{"compound": "interstitial H at the coincidence interface of NiAl(110) with bcc Ta(110)", "system": "Γ = 1/0.70 atoms/nm², 2:3 interface supercell, twisted by 0°, Ta lattice strained 0.1% and 0.1%", "method": "DFT (PBEsol)", "remark": "not checked against measurements; an idealized interface, with no sites tried inside the Ta", "energy of the solute at its most stable segregation site minus that at an interstitial site in bulk NiAl [eV]": -1.00}
{"compound": "monoclinic HfO2", "space_group": "P2_1/c", "system": "N_O defect, at the O site with 3 Hf neighbors (average distance 2.08 Å), spin moment 1 μB in the +6 charge state and 0 μB in the +5 charge state, with the +5 charge state in a metastable structure", "method": "hybrid DFT (HSE06)", "remark": "it has rearranged away from the named sites; an unsure charge correction; the host also self-traps holes; such energies were too low in their lab check", "E_opt (vertical), hole photoionization to the valence band from charge +6 [eV]": 2.28}
{"compound": "gas-phase complex formed between MoCl4 and CH3CH(CH3)OH before protolysis releases HCl and leaves Mo(CH3CH(CH3)O)Cl3", "system": "triplet spin state", "method": "PW6B95-D3(BJ)//ωB97X-D3(BJ)", "remark": "not checked against measurements", "ΔH(298 K) relative to separated reactants [kJ/mol]": -78.2}
{"compound": "the gas-phase abstraction Ni(tmeda)Cl2 + H → Ni(CH3N(CH2)CH2CH2N(CH3)CH3)Cl2 + H2", "system": "tmeda: tetramethylethylenediamine", "method": "transition-state theory with Eckart tunneling on ωB97M-V//ωB97X-D3(BJ)", "remark": "not checked against measurements; spin-contaminated", "log10 P_rxn (per collision, T = 100 °C, high-pressure limit)": -11.2, "log10 P_rxn (per collision, T = 200 °C, high-pressure limit)": -9.6, "log10 P_rxn (per collision, T = 300 °C, high-pressure limit)": -8.6, "log10 P_rxn (per collision, T = 400 °C, high-pressure limit)": -7.8}